LiSc2O3 (space group Cmmm) by r²SCAN → density 3.94 g cm⁻³, energy above the convex hull of competing phases 26 meV atom⁻¹, cohesive energy 6.24 eV per atom, density of states at the Fermi level 0.21 per eV per atom
orthorhombic ScTi4ZnB4N (space group #47) by r²SCAN → density 4.92 g cm⁻³, energy above the convex hull of competing phases 30 meV atom⁻¹, cohesive energy 5.94 eV per atom, density of states at the Fermi level 0.33 per eV per atom
rhombohedral Mg4ScO5 (space group #166) by r²SCAN → density 3.82 g cm⁻³, energy above the convex hull of competing phases 64 meV atom⁻¹, cohesive energy 5.49 eV per atom, density of states at the Fermi level 0.07 per eV per atom
MnCo2Al4 (space group R-3m) by r²SCAN → density 5.05 g cm⁻³, energy above the convex hull of competing phases 22 meV atom⁻¹, cohesive energy 4.27 eV per atom, density of states at the Fermi level 0.33 per eV per atom
orthorhombic CsFe2Te2 (space group #65) by r²SCAN → density 5.69 g cm⁻³, energy above the convex hull of competing phases 73 meV atom⁻¹, cohesive energy 3.39 eV per atom
trigonal VBO4 (space group #152) by r2SCAN+U → density 2.94 g cm⁻³
tetragonal ZrNb9 (space group #83) by r²SCAN → density 8.33 g cm⁻³, energy above the convex hull of competing phases 34 meV atom⁻¹, cohesive energy 6.32 eV per atom, density of states at the Fermi level 1.55 per eV per atom
triclinic K2NaTlZn6O8 (space group #1) by r²SCAN → density 5.28 g cm⁻³
trirutile-type Al2TeO6 by r²SCAN → density 5.32 g cm⁻³, energy above the convex hull of competing phases -128 meV atom⁻¹, cohesive energy 5.32 eV per atom
HgIn4P4S (space group R3m) by r2SCAN+rVV10 → density 5.31 g cm⁻³, energy above the convex hull of competing phases 26 meV atom⁻¹, cohesive energy 3.20 eV per atom
Mg4NiO5 (space group P-3m1) by r2SCAN+U → density 4.22 g cm⁻³, energy above the convex hull of competing phases 11 meV atom⁻¹
tetragonal LiGa4As3Te2 (space group #119) by r2SCAN+rVV10 → density 5.10 g cm⁻³, energy above the convex hull of competing phases 22 meV atom⁻¹, cohesive energy 3.32 eV per atom